| Formula | System | Theory | Remark | Result |
|---|---|---|---|---|
| an O vacancy near the interface of amorphous Al2O3 on monolayer MoS2 | 2.1 Å into the amorphous Al2O3 from interface 1, at a site bonded to 3 Al, Fermi level at the VBM of monolayer MoS2, against O2 molecules | HISS | one site in one model; not converged with the cell's size; not checked against measurements | defect formation energy E_f for q = +1 4.73 eV; defect formation energy E_f for q = 0 6.64 eV |
| CH2N adsorbed on Al/Cu-terminated θ-CuAl2 (101) slab | - | rev-vdW-DF2 | - | shortest adsorbate-to-substrate C–Al bond distance 2.05 Å; shortest adsorbate-to-substrate N–Al bond distance 1.89 Å; length of the longest C-H bond within the adsorbed species 1.11 Å; C–N bond distance in the adsorbate 1.49 Å |